- LuScGe2 (Amm2): GGA-PBEsol density of electronic states g(E) within roughly 0.2 eV on either side of the Fermi level 0.469 states/eV per atom, average band velocity magnitude at E<sub>F</sub> 4.867 10⁵ m/s, G<sub>Hill</sub> 60.55 GPa, E<sub>VRH</sub> 149.9 GPa, direction-averaged Drude plasma frequency 3.987 eV, (ρλ)_avg over directions 16.14 10⁻¹⁶ Ω m²
- CaTaO3 (P4/mbm): GGA-PBEsol density of electronic states g(E) within roughly 0.4 eV on either side of the Fermi level 0.254 states/eV per atom, G<sub>Hill</sub> 78.89 GPa, E<sub>VRH</sub> 206.8 GPa, elastic stiffness coefficient c<sub>11</sub> 240.5 GPa, elastic stiffness coefficient c<sub>12</sub> 140.0 GPa, elastic stiffness coefficient c<sub>13</sub> 113.9 GPa
- Li3YSb2 (P-3m1): mBEEF calculated band gap E<sub>g</sub> 0.00 eV
- Cu-Zn-Al compound Cu<sub>3</sub>ZnAl<sub>2</sub> (P4/mmm, No. 123): HSE06 hybrid DFT V/N 13.1 Å^3/atom